Computed values

Task: estimate the r2SCAN+rVV10 result for MgInBi2 (space group P4/mmm).
Answer: avg. Bader charge (Mg) 1.51 e, avg. Bader charge (In) 0.21 e and avg. Bader charge (Bi) -0.86 e

Q: What does r2SCAN+rVV10 give for monoclinic CaCeI6 (space group C2/c)?
A: The avg. Bader charge (Ca) is 1.51 e, the avg. Bader charge (Ce) is 1.86 e and the avg. Bader charge (I) is -0.56 e.

Task: estimate the r2SCAN result for tetragonal BaMg4Sn3 (space group P4/mmm).
Answer: avg. Bader charge (Ba) 1.26 e, avg. Bader charge (Mg) 1.48 e and avg. Bader charge (Sn) -2.39 e

Task: estimate the r2SCAN result for orthorhombic Rh2Te (space group Pnma).
Answer: avg. Bader charge (Rh) -0.18 e and avg. Bader charge (Te) 0.37 e

Q: What does r2SCAN+rVV10 give for monoclinic CrHfTe4 (space group P2/m)?
A: The avg. Bader charge (Cr) is 0.98 e, the avg. Bader charge (Hf) is 1.77 e and the avg. Bader charge (Te) is -0.69 e.

Task: estimate the r2SCAN result for monoclinic ScAsO3 (space group C2/c).
Answer: avg. Bader charge (Sc) 2.15 e, avg. Bader charge (As) 1.76 e and avg. Bader charge (O) -1.30 e

Q: What does r2SCAN give for AgFeS2 (space group I-42d)?
A: The avg. Bader charge (Ag) is 0.48 e, the avg. Bader charge (Fe) is 1.20 e and the avg. Bader charge (S) is -0.84 e.

Task: estimate the r2SCAN result for cubic CaYMg2 (space group Fm-3m).
Answer: avg. Bader charge (Ca) 1.24 e, avg. Bader charge (Y) 0.81 e and avg. Bader charge (Mg) -1.02 e